Calculated properties

Formula; Space group; Method; Other spins edge below the valence band top [eV]; Other spins edge above the conduction band bottom [eV]
Li3Ag3CuF8; C2/m; r2SCAN+U; 0.03; 0.07